DFT results

Q: What does r²SCAN+rVV10 give for the band of the antisymmetric Si-O stretch of O bonded to Mg and two Si (mixed with the bend of OH bonded to Si; 2 modes per cell) at the reacting site before the step Mg-O-H* + HfCl4 → Mg-O-HfCl3* + HCl (earlier: MgCp2 binds at O-H and loses Cp as CpH, then H2O replaces the grafted group's Cp with OH, releasing CpH) on SiO₂(101) (α-cristobalite, 4.9 single silanols/nm²) (supercell cross-section 1.6 nm²) (remark: such values missed their lab check in r2SCAN+rVV10; other bonds also changed, which the equation doesn't show)?
A: The harmonic frequency ω of the band's lowest-frequency mode is 977 cm⁻¹, the highest harmonic frequency in the band is 988 cm⁻¹, the harmonic wavenumber ν̃ probed by a surface-normal electric field is 987 cm⁻¹ and the harmonic wavenumber for an electric field parallel to the surface is 979 cm⁻¹.